First-principles data

1. α-alumina (#167), defect pair of a substitutional carbon impurity at the aluminum site and a vacant aluminum site, C3 geometry, q = -2: HSE06 at r2SCAN's lattice average C–O bond length over 3 bonds to the defect C 1.283 Å
2. α-quartz silica (#154), defect pair of a substitutional carbon impurity at the silicon site and a substitutional tin impurity at the silicon site, C1 geometry, q = +1: PBEsol at r2SCAN's lattice average C–O bond length over 3 bonds to the defect C 1.286 Å
3. m-hafnium oxide, defect pair of a substitutional carbon impurity at the oxygen site and a substitutional strontium impurity at the hafnium site, C1-symmetric defect at the 3-fold O site, q = +4: r2SCAN average C–O bond length over 3 bonds to the defect C 1.284 Å, total spin magnetic moment 0 Bohr magnetons